{"compound": "tantalum molybdenum carbide (TaMo₂C)", "space_group": "P6₃/mmc, hexagonal", "system": "(11-20) slab, 6.0 Å thick", "method": "HSE06", "remark": "doubtful: the cells may differ in a second way, such as a distortion that only some of them made, so their differences needn't come from the stated change", "density of states within about 0.2 eV of the Fermi level [states/eV per atom]": 0.470}
{"compound": "intermetallic SrLa₄Pt₄", "system": "(100) thin film, thickness ≈ 10 Å, indices referred to the ordered cell", "method": "rVV10", "density of states within about 0.2 eV of the Fermi level [states/eV per atom]": 0.631}
{"compound": "intermetallic RhPt(110) surface", "space_group": "P4/nmm, tetragonal", "system": "7.7 Å thick", "method": "HSE06", "density of states within about 0.2 eV of the Fermi level [states/eV per atom]": 0.839}
{"compound": "intermetallic BaPtIn₃", "space_group": "I4mm, tetragonal", "method": "v2-sregTM", "density of states within about 0.2 eV of the Fermi level [states/eV per atom]": 0.511}
{"compound": "intermetallic NbVMo₃(110) surface", "space_group": "Cmcm, orthorhombic", "system": "8.5 Å thick", "method": "r2SCAN", "density of states within about 0.2 eV of the Fermi level [states/eV per atom]": 0.730}
{"compound": "intermetallic MoPt₃(110) surface", "space_group": "Pmmm, orthorhombic", "system": "9.0 Å thick", "method": "PBEsol", "density of states within about 0.2 eV of the Fermi level [states/eV per atom]": 0.914}
{"compound": "calcium indium fluoride (CaInF₆)", "system": "(001) thin film, thickness of about 13 Å, with substitution of the outermost F by Cl", "method": "HSE06", "density of states within about 0.2 eV of the Fermi level [states/eV per atom]": 1.224}
{"compound": "intermetallic Mo₂Ru₅(10-11) surface", "space_group": "R-3m, rhombohedral", "system": "9.3 Å thick", "method": "PBEsol", "density of states within about 0.2 eV of the Fermi level [states/eV per atom]": 1.299}
{"compound": "Ni3P", "system": "(001) film, about 10 Å thick, with Pt for the outermost Ni", "method": "TM", "density of states within about 0.2 eV of the Fermi level [states/eV per atom]": 0.491}
{"compound": "intermetallic SrCa₃Zn₂(110) surface", "space_group": "P4mm, tetragonal", "system": "10.5 Å thick", "method": "HISS", "remark": "doubtful", "density of states within about 0.2 eV of the Fermi level [states/eV per atom]": 0.784}
{"compound": "Cu3Sn", "space_group": "P63/mmc", "system": "(11-20) surface, 13.7 Å film", "method": "HSE06", "density of states within about 0.2 eV of the Fermi level [states/eV per atom]": 0.258}
{"compound": "intermetallic TiTaSn(001) surface", "space_group": "I4/mmm, tetragonal", "system": "14.6 Å thick", "method": "HSE06", "density of states within about 0.2 eV of the Fermi level [states/eV per atom]": 0.313}
{"compound": "intermetallic ScPd₂In₇(100) surface", "space_group": "I4/mmm, tetragonal", "system": "6.8 Å thick", "method": "LDA", "density of states within about 0.2 eV of the Fermi level [states/eV per atom]": 0.651}
{"compound": "intermetallic Ru₄Pt₃(110) surface", "space_group": "I4/mmm, tetragonal", "system": "9.5 Å thick", "method": "HSE06", "density of states within about 0.2 eV of the Fermi level [states/eV per atom]": 0.804}
{"compound": "ruthenium diboride", "system": "(110) thin film, thickness of about 7 Å, with substitution of the outermost B by P", "method": "HSE06", "density of states within about 0.2 eV of the Fermi level [states/eV per atom]": 0.290}
{"compound": "intermetallic TaWMo", "system": "(100) thin film, thickness of about 13 Å, with substitution of the outermost Mo by Ti", "method": "PBEsol", "density of states within about 0.2 eV of the Fermi level [states/eV per atom]": 0.930}
{"compound": "SrCuZn3", "space_group": "Cmcm", "system": "(100) surface, 12.0 Å film", "method": "HSEsol", "density of states within about 0.2 eV of the Fermi level [states/eV per atom]": 0.522}
{"compound": "intermetallic CaLa₂Ni₂(100) surface", "space_group": "Cmmm, orthorhombic", "system": "4.1 Å thick", "method": "LDA", "density of states within about 0.2 eV of the Fermi level [states/eV per atom]": 1.047}
{"compound": "scandium aluminum germanide (ScAlGe)", "space_group": "P4/nmm, tetragonal", "system": "(100) slab, 15.4 Å thick", "method": "BEEF-vdW", "density of states within about 0.2 eV of the Fermi level [states/eV per atom]": 0.575}
{"compound": "intermetallic ZrAu₂", "system": "(110) thin film, ≈10-Å-thick layer", "method": "PBEsol", "density of states within about 0.2 eV of the Fermi level [states/eV per atom]": 0.483}
{"compound": "intermetallic VAu₃", "space_group": "P6₃/mmc, hexagonal", "method": "r2SCAN", "remark": "not the ground state", "density of states within about 0.2 eV of the Fermi level [states/eV per atom]": 0.821, "spin polarisation near the Fermi level [%]": 44.64, "largest spin moment on one atom [μB]": 2.535}
{"compound": "lanthanum indium germanide (La₂InGe)", "space_group": "Amm2, orthorhombic", "system": "(010) slab, 13.9 Å thick", "method": "PBEsol", "density of states within about 0.2 eV of the Fermi level [states/eV per atom]": 1.037}
{"compound": "La2AsSe", "space_group": "P4/mmm", "method": "PBEsol", "density of states within about 0.2 eV of the Fermi level [states/eV per atom]": 0.389, "mean Fermi velocity [10⁵ m/s]": 6.459, "shear modulus (Hill average) [GPa]": 41.73, "Young's modulus (Hill average) [GPa]": 105.7, "elastic constant C11 [GPa]": 127.9, "elastic constant C12 [GPa]": 76.27}
{"compound": "intermetallic Zr₂Nb", "space_group": "P4/nmm, tetragonal", "method": "PBEsol", "density of states within about 0.2 eV of the Fermi level [states/eV per atom]": 1.456}